Simulation summary

## ordered TiSi0.5Ge0.5 (Pmn2_1, orthorhombic)
DFT (PBEsol) results
ΔHf: -0.75 eV per atom

## PtCuSn2 (Pnnm, orthorhombic)
DFT (PBEsol) results
ΔHf: -0.36 eV per atom

## wurtzite gallium monophosphide
DFT (PBE) results
ΔHf: -0.42 eV per atom
experiment: GaP (sphalerite, F-43m): formation enthalpy -24.4 kcal/mol (298 K, dissociation pressure)

## In2Ga3N2As3 (Imm2, orthorhombic)
DFT-LDA results
remark: doubtful: it includes the strain energy of another functional's geometry
ΔHf: -0.14 eV per atom

## Mg2ZrO4 (I-42d, tetragonal)
DFT (PBEsol) results
ΔHf: -2.93 eV per atom

## FeCoN (Pmn2_1, orthorhombic)
PET-OMat-S (machine-learned potential) results
ΔHf: -0.02 eV per atom

## ordered GaTe0.75Se0.25, two-dimensional structure
PBE+D3(BJ) results
remark: doubtful: it includes the strain energy of another functional's geometry
ΔHf: -0.30 eV per atom

## CaCuP (P6_3/mmc, hexagonal)
r2SCAN meta-GGA results
ΔHf: -0.99 eV per atom

## Cd4SeS3 (P-43m)
PET-OMAD-S (machine-learned potential) results
ΔHf: -0.61 eV per atom

## C40 niobium disilicide
DFT (PBEsol) results
ΔHf: -0.66 eV per atom
experiment: formation enthalpy -138.1 kJ/mol (hexagonal, 298 K)

## WC-type zirconium monosulfide
DFT (PBE) results
ΔHf: -1.68 eV per atom

## Sn3CSi20 (P3m1, trigonal)
r2SCAN meta-GGA results
remark: doubtful: it includes the strain energy of another functional's geometry
ΔHf: 0.14 eV per atom

## GaIn3O6 (Pm)
PBE+D3(BJ) results
remark: doubtful: it includes the strain energy of another functional's geometry
ΔHf: -1.64 eV per atom

## ZrSn2 (Fddd, orthorhombic)
PET-OMAD-S (machine-learned potential) results
ΔHf: -0.53 eV per atom

## B20 manganese silicide
DFT (PBE) results
ΔHf: -0.47 eV per atom
experiment: formation enthalpy -60.7 kJ/mol, or -0.315 eV/atom (298 K)

## Al2AsN (Cm, monoclinic)
DFT-LDA results
remark: doubtful: it includes the strain energy of another functional's geometry
ΔHf: -0.75 eV per atom